Relaxed structures from a DFT study of these cases:
- the reaction Co* + CF3COOH(g) → Co(CF3COO)* + H* (on O) at a top Co atom (originally bonded to 5 O) on bare CoO(100)
- a top Co atom (originally bonded to 5 O) carrying 1 CF3COO (the surface has 1 H on its O atoms) on bare CoO(100)

They can include metastable forms and reference structures, such as a clean host or a free molecule. Learned potentials proposed many of the starting structures, and made any amorphous part.

A slab (C2Co64F3HO66), relaxed in r2SCAN+rVV10 with the first 32 atoms held:
136
Lattice="11.9444 0 0 2.9861 11.9028 0 0 0 25" pbc="T T F"
Co 1.493 1.45 6.023
Co 4.479 1.45 6.024
Co 7.465 1.45 6.023
Co 10.451 1.45 6.024
O 2.986 2.96 6
O 5.972 2.96 6
O 8.958 2.96 6
O 11.944 2.96 6
Co 1.493 4.425 6.023
Co 4.479 4.425 6.024
Co 7.465 4.425 6.024
Co 10.452 4.425 6.024
O 2.986 5.935 6
O 5.972 5.935 6
O 8.958 5.935 6
O 11.944 5.935 6
Co 4.479 7.401 6.023
Co 7.465 7.401 6.024
Co 10.451 7.401 6.024
Co 13.438 7.401 6.024
O 2.986 8.911 6
O 5.972 8.911 6
O 8.958 8.911 6
O 11.944 8.911 6
Co 4.479 10.377 6.023
Co 7.465 10.377 6.024
Co 10.451 10.377 6.023
Co 13.438 10.377 6.024
O 2.986 11.887 6
O 5.972 11.887 6
O 8.958 11.887 6
O 11.944 11.887 6
Co 2.986 0.022 8.096
Co 5.973 0.023 8.095
Co 8.96 0.022 8.097
Co 11.942 0.025 8.099
O 1.493 1.515 8.113
O 4.48 1.519 8.11
O 7.466 1.51 8.112
O 10.449 1.514 8.115
Co 2.985 3.001 8.101
Co 5.971 3 8.097
Co 8.957 2.998 8.097
Co 11.947 3.001 8.098
O 1.496 4.498 8.125
O 4.469 4.5 8.125
O 7.466 4.486 8.112
O 10.456 4.493 8.119
Co 2.981 5.976 8.118
Co 5.97 5.975 8.101
Co 8.96 5.973 8.097
Co 11.951 5.977 8.106
O 4.46 7.469 8.134
O 7.465 7.461 8.111
O 10.461 7.466 8.121
O 13.447 7.468 8.111
Co 5.97 8.95 8.096
Co 8.961 8.948 8.095
Co 11.951 8.946 8.106
Co 2.981 8.953 8.115
O 4.465 10.436 8.123
O 7.469 10.442 8.107
O 10.462 10.435 8.118
O 13.44 10.434 8.13
O 2.995 0.039 10.187
O 5.972 0.026 10.195
O 8.947 0.022 10.203
O 11.943 0.032 10.199
Co 1.496 1.519 10.22
Co 4.48 1.52 10.217
Co 7.463 1.515 10.22
Co 10.45 1.519 10.22
O 2.989 3.011 10.203
O 5.976 2.991 10.196
O 8.957 2.999 10.2
O 11.941 3.005 10.197
Co 1.493 4.499 10.244
Co 4.48 4.499 10.227
Co 7.466 4.489 10.219
Co 10.456 4.491 10.218
O 5.979 5.963 10.197
O 8.969 5.969 10.198
O 11.976 6.009 10.233
Co 4.48 7.473 10.232
Co 7.46 7.467 10.211
Co 10.451 7.468 10.229
Co 13.454 7.485 10.233
O 11.97 8.924 10.241
O 5.982 8.968 10.181
O 8.967 8.955 10.191
Co 4.483 10.446 10.22
Co 7.464 10.446 10.216
Co 10.446 10.446 10.213
Co 13.435 10.454 10.241
O 2.95 6.014 10.296
O 2.948 8.95 10.302
Co 2.995 0.086 12.297
Co 5.958 0.09 12.298
Co 8.965 0.108 12.303
Co 11.944 0.104 12.299
O 4.479 1.54 12.317
O 1.495 1.554 12.315
O 7.468 1.553 12.326
O 10.454 1.565 12.316
Co 2.983 3.034 12.303
Co 5.986 3.044 12.299
Co 11.949 3.048 12.301
Co 8.944 3.057 12.303
O 1.472 4.498 12.317
O 4.518 4.468 12.303
O 7.471 4.529 12.323
O 10.428 4.501 12.317
Co 5.973 6.023 12.32
Co 8.908 6.042 12.29
Co 11.797 5.976 12.332
O 4.545 7.507 12.257
O 7.465 7.51 12.291
O 10.389 7.503 12.323
Co 5.98 9.006 12.312
Co 8.919 9.01 12.292
Co 11.85 9.099 12.315
O 4.516 10.536 12.281
O 7.468 10.481 12.315
O 10.418 10.501 12.312
O 13.416 10.515 12.325
Co 3.037 5.886 12.406
Co 3.045 9.116 12.395
O 13.195 7.496 12.592
H 13.493 7.565 13.517
O 3.175 6.343 14.429
O 3.068 8.588 14.405
C 3.633 7.488 14.624
F 5.816 6.509 14.846
F 5.713 8.677 14.861
C 5.056 7.557 15.237
F 5.011 7.546 16.57

A slab (C2Co64F3HO66), relaxed in r2SCAN+rVV10 with the first 32 atoms held:
136
Lattice="11.9444 0 0 2.9861 11.9028 0 0 0 25" pbc="T T F"
Co 1.493 1.45 6.023
Co 4.479 1.45 6.024
Co 7.465 1.45 6.023
Co 10.451 1.45 6.024
O 2.986 2.96 6
O 5.972 2.96 6
O 8.958 2.96 6
O 11.944 2.96 6
Co 1.493 4.425 6.023
Co 4.479 4.425 6.024
Co 7.465 4.425 6.024
Co 10.452 4.425 6.024
O 2.986 5.935 6
O 5.972 5.935 6
O 8.958 5.935 6
O 11.944 5.935 6
Co 4.479 7.401 6.023
Co 7.465 7.401 6.024
Co 10.451 7.401 6.024
Co 13.438 7.401 6.024
O 2.986 8.911 6
O 5.972 8.911 6
O 8.958 8.911 6
O 11.944 8.911 6
Co 4.479 10.377 6.023
Co 7.465 10.377 6.024
Co 10.451 10.377 6.023
Co 13.438 10.377 6.024
O 2.986 11.887 6
O 5.972 11.887 6
O 8.958 11.887 6
O 11.944 11.887 6
Co 2.986 0.021 8.099
Co 5.972 0.024 8.098
Co 8.96 0.024 8.101
Co 11.944 0.024 8.102
O 1.497 1.522 8.122
O 4.48 1.52 8.122
O 7.46 1.524 8.124
O 10.448 1.518 8.117
Co 2.991 2.997 8.105
Co 5.965 3 8.105
Co 8.956 2.998 8.1
Co 11.947 2.999 8.1
O 1.506 4.49 8.128
O 4.477 4.492 8.099
O 7.461 4.485 8.123
O 10.451 4.483 8.114
Co 2.988 5.975 8.115
Co 5.966 5.972 8.097
Co 8.957 5.97 8.095
Co 11.948 5.973 8.096
O 4.467 7.461 8.132
O 7.457 7.455 8.115
O 10.451 7.46 8.11
O 13.452 7.461 8.127
Co 2.985 8.955 8.117
Co 5.97 8.952 8.095
Co 8.962 8.952 8.091
Co 11.947 8.952 8.096
O 4.474 10.44 8.12
O 7.469 10.443 8.109
O 10.453 10.449 8.106
O 13.442 10.442 8.12
O 2.985 0.03 10.191
O 5.981 0.034 10.2
O 8.953 0.042 10.201
O 11.94 0.037 10.199
Co 1.498 1.512 10.225
Co 4.477 1.511 10.24
Co 7.455 1.522 10.226
Co 10.45 1.515 10.227
O 3.028 3.033 10.244
O 5.925 3.038 10.242
O 8.946 3.002 10.216
O 11.946 2.995 10.205
Co 1.498 4.492 10.232
Co 4.454 4.515 10.213
Co 7.455 4.487 10.229
Co 10.45 4.494 10.215
O 5.944 5.923 10.216
O 8.95 5.97 10.196
O 11.942 5.966 10.19
Co 4.484 7.481 10.228
Co 7.481 7.481 10.199
Co 10.455 7.474 10.211
Co 13.438 7.482 10.221
O 5.997 8.953 10.182
O 8.975 8.965 10.181
O 11.935 8.965 10.185
Co 4.475 10.433 10.232
Co 7.47 10.444 10.217
Co 13.439 10.443 10.237
Co 10.458 10.451 10.218
O 3.012 5.958 10.296
O 2.978 8.964 10.269
Co 2.988 0.048 12.3
Co 5.962 0.064 12.304
Co 8.969 0.09 12.309
Co 11.934 0.067 12.306
O 1.478 1.522 12.32
O 4.474 1.498 12.31
O 7.474 1.546 12.329
O 10.448 1.581 12.335
Co 2.886 2.98 12.343
Co 6.057 2.991 12.346
Co 8.977 3.074 12.304
Co 11.92 3.061 12.296
O 1.472 4.491 12.314
O 7.455 4.539 12.344
O 10.443 4.55 12.323
Co 11.92 6.049 12.285
Co 6.1 6.095 12.261
Co 8.992 6.054 12.299
O 4.61 7.457 12.251
O 7.545 7.531 12.279
O 10.453 7.521 12.302
O 13.352 7.528 12.266
Co 5.982 9.008 12.311
Co 8.979 9.026 12.29
Co 11.938 9.036 12.305
O 4.492 10.486 12.292
O 7.472 10.464 12.312
O 10.449 10.493 12.32
O 13.415 10.524 12.315
Co 2.851 6.093 12.412
Co 2.988 9.01 12.425
O 4.479 4.323 12.702
H 4.418 4.664 13.612
O 3.339 6.249 14.39
O 3.229 8.508 14.42
C 3.754 7.408 14.66
F 5.913 6.408 14.989
F 5.816 8.572 15.037
C 5.137 7.456 15.365
F 5.03 7.417 16.695

A slab (C2Co64F3HO66), relaxed in r2SCAN+rVV10 with the first 32 atoms held:
136
Lattice="11.9444 0 0 2.9861 11.9028 0 0 0 25" pbc="T T F"
Co 1.493 1.45 6.023
Co 4.479 1.45 6.024
Co 7.465 1.45 6.023
Co 10.451 1.45 6.024
O 2.986 2.96 6
O 5.972 2.96 6
O 8.958 2.96 6
O 11.944 2.96 6
Co 1.493 4.425 6.023
Co 4.479 4.425 6.024
Co 7.465 4.425 6.024
Co 10.452 4.425 6.024
O 2.986 5.935 6
O 5.972 5.935 6
O 8.958 5.935 6
O 11.944 5.935 6
Co 4.479 7.401 6.023
Co 7.465 7.401 6.024
Co 10.451 7.401 6.024
Co 13.438 7.401 6.024
O 2.986 8.911 6
O 5.972 8.911 6
O 8.958 8.911 6
O 11.944 8.911 6
Co 4.479 10.377 6.023
Co 7.465 10.377 6.024
Co 10.451 10.377 6.023
Co 13.438 10.377 6.024
O 2.986 11.887 6
O 5.972 11.887 6
O 8.958 11.887 6
O 11.944 11.887 6
Co 0.006 0.025 8.1
Co 2.983 0.022 8.105
Co 5.97 0.024 8.097
Co 8.962 0.022 8.098
O 1.496 1.509 8.127
O 4.469 1.51 8.125
O 7.465 1.511 8.115
O 10.461 1.509 8.121
Co 2.983 3.001 8.103
Co 5.969 3 8.098
Co 8.958 2.998 8.095
Co 11.95 3 8.1
O 1.497 4.49 8.122
O 4.472 4.49 8.122
O 7.464 4.488 8.11
O 10.453 4.483 8.112
Co 2.984 5.975 8.117
Co 5.97 5.973 8.099
Co 8.96 5.973 8.096
Co 11.943 5.974 8.098
O 4.469 7.47 8.127
O 7.463 7.47 8.116
O 10.452 7.468 8.113
O 13.445 7.472 8.124
Co 5.974 8.949 8.097
Co 2.985 8.952 8.11
Co 8.958 8.952 8.1
Co 11.945 8.953 8.099
O 4.48 10.441 8.092
O 7.463 10.449 8.121
O 10.451 10.444 8.114
O 13.445 10.446 8.129
O 0.051 0.01 10.241
O 5.965 0.028 10.207
O 8.97 0.03 10.204
Co 1.496 1.526 10.246
Co 4.477 1.522 10.22
Co 7.463 1.522 10.219
Co 10.45 1.527 10.213
O 2.985 2.995 10.218
O 5.969 2.999 10.197
O 8.953 3.003 10.197
O 11.944 2.992 10.209
Co 1.492 4.502 10.234
Co 4.473 4.507 10.232
Co 7.464 4.494 10.216
Co 10.449 4.491 10.22
O 5.985 5.972 10.194
O 8.962 5.978 10.192
O 11.929 5.967 10.191
Co 4.482 7.465 10.222
Co 7.467 7.465 10.213
Co 10.452 7.467 10.223
Co 13.433 7.462 10.218
O 5.964 8.995 10.209
O 8.959 8.959 10.205
O 11.94 8.963 10.2
Co 4.469 10.44 10.194
Co 7.464 10.449 10.234
Co 10.453 10.449 10.217
Co 13.452 10.447 10.242
O 2.974 5.983 10.255
O 3.006 9.003 10.263
O 5.933 11.898 10.251
O 4.568 7.533 12.232
Co 5.99 0.088 12.302
Co 8.943 0.096 12.298
Co 3.053 0.155 12.333
Co 11.853 0.153 12.303
O 4.498 1.567 12.318
O 7.462 1.555 12.319
O 10.421 1.595 12.314
Co 2.975 3.077 12.311
Co 5.976 3.071 12.296
Co 8.945 3.081 12.299
Co 11.939 3.077 12.31
O 1.467 4.505 12.326
O 4.487 4.512 12.316
O 7.467 4.527 12.312
O 10.443 4.542 12.321
Co 5.968 6.014 12.318
Co 8.97 6.036 12.297
Co 11.938 6.035 12.305
O 7.508 7.485 12.292
O 10.443 7.517 12.323
O 13.362 7.491 12.257
Co 6.076 8.949 12.323
Co 8.983 9.015 12.298
Co 11.931 9.02 12.292
O 7.476 10.487 12.342
O 10.462 10.49 12.324
O 13.456 10.528 12.327
O 1.483 1.544 12.36
Co 2.977 5.996 12.433
Co 2.894 8.909 12.407
O 4.559 10.528 12.654
H 4.421 10.373 13.604
O 3.235 6.479 14.448
O 3.316 8.741 14.415
C 3.751 7.588 14.665
F 5.86 6.464 14.908
F 5.905 8.632 14.94
C 5.166 7.551 15.31
F 5.123 7.537 16.641

A slab (C2Co64F3HO66), relaxed in r2SCAN+rVV10 with the first 32 atoms held:
136
Lattice="11.9444 0 0 2.9861 11.9028 0 0 0 25" pbc="T T F"
Co 1.493 1.45 6.023
Co 4.479 1.45 6.024
Co 7.465 1.45 6.023
Co 10.451 1.45 6.024
O 2.986 2.96 6
O 5.972 2.96 6
O 8.958 2.96 6
O 11.944 2.96 6
Co 1.493 4.425 6.023
Co 4.479 4.425 6.024
Co 7.465 4.425 6.024
Co 10.452 4.425 6.024
O 2.986 5.935 6
O 5.972 5.935 6
O 8.958 5.935 6
O 11.944 5.935 6
Co 4.479 7.401 6.023
Co 7.465 7.401 6.024
Co 10.451 7.401 6.024
Co 13.438 7.401 6.024
O 2.986 8.911 6
O 5.972 8.911 6
O 8.958 8.911 6
O 11.944 8.911 6
Co 4.479 10.377 6.023
Co 7.465 10.377 6.024
Co 10.451 10.377 6.023
Co 13.438 10.377 6.024
O 2.986 11.887 6
O 5.972 11.887 6
O 8.958 11.887 6
O 11.944 11.887 6
Co 0.006 0.025 8.099
Co 2.982 0.021 8.105
Co 5.97 0.024 8.098
Co 8.962 0.021 8.099
O 1.497 1.509 8.128
O 4.468 1.509 8.126
O 7.465 1.51 8.115
O 10.462 1.509 8.121
Co 2.983 3.001 8.104
Co 5.969 3 8.098
Co 8.958 2.998 8.094
Co 11.951 3.001 8.1
O 1.497 4.491 8.124
O 4.471 4.49 8.123
O 7.464 4.488 8.109
O 10.453 4.483 8.112
Co 2.985 5.974 8.119
Co 5.97 5.973 8.096
Co 8.959 5.973 8.095
Co 11.944 5.974 8.097
O 4.47 7.469 8.125
O 7.463 7.472 8.117
O 10.452 7.468 8.113
O 13.448 7.472 8.126
Co 5.972 8.949 8.096
Co 2.986 8.951 8.111
Co 8.957 8.952 8.1
Co 11.945 8.953 8.099
O 4.48 10.44 8.091
O 7.461 10.448 8.121
O 10.449 10.444 8.113
O 13.445 10.445 8.13
O 0.056 0.008 10.239
O 5.966 0.028 10.207
O 8.973 0.029 10.203
Co 1.497 1.526 10.246
Co 4.476 1.521 10.221
Co 7.465 1.521 10.219
Co 10.451 1.527 10.211
O 2.985 2.995 10.22
O 5.969 3 10.196
O 8.954 3.005 10.195
O 11.945 2.993 10.208
Co 1.495 4.506 10.236
Co 4.473 4.505 10.234
Co 7.465 4.493 10.214
Co 10.448 4.492 10.218
O 5.986 5.974 10.186
O 8.959 5.981 10.191
O 11.928 5.968 10.188
Co 4.477 7.467 10.223
Co 7.463 7.467 10.215
Co 10.448 7.468 10.222
Co 13.429 7.464 10.218
O 5.952 8.996 10.208
O 8.95 8.959 10.206
O 11.932 8.966 10.195
Co 4.461 10.443 10.187
Co 10.452 10.45 10.217
Co 13.456 10.442 10.245
Co 7.463 10.45 10.233
O 2.981 5.985 10.264
O 3.009 9 10.263
O 5.93 11.891 10.254
O 4.574 7.533 12.237
O 13.335 7.501 12.248
Co 5.994 0.089 12.303
Co 8.949 0.095 12.297
Co 3.048 0.157 12.331
Co 11.85 0.15 12.298
O 4.497 1.563 12.316
O 7.463 1.558 12.318
O 10.421 1.596 12.31
Co 2.976 3.081 12.313
Co 5.979 3.071 12.296
Co 8.945 3.083 12.297
Co 11.941 3.078 12.308
O 1.47 4.507 12.326
O 4.497 4.509 12.322
O 7.467 4.534 12.308
O 10.443 4.542 12.316
Co 5.961 6.027 12.293
Co 8.968 6.036 12.298
Co 11.936 6.035 12.302
O 7.497 7.485 12.305
O 10.433 7.516 12.32
Co 6.081 8.961 12.308
Co 8.992 9.015 12.301
Co 11.941 9.025 12.289
O 7.482 10.481 12.342
O 10.469 10.493 12.324
O 13.472 10.526 12.322
O 1.48 1.539 12.36
Co 2.986 6.01 12.448
Co 2.932 8.876 12.426
O 4.581 10.509 12.695
H 4.427 10.423 13.648
O 3.062 6.444 14.431
O 3.139 8.711 14.424
C 3.181 7.569 14.95
C 3.444 7.604 16.474
F 4.666 8.126 16.707
F 3.405 6.395 17.032
F 2.546 8.38 17.098
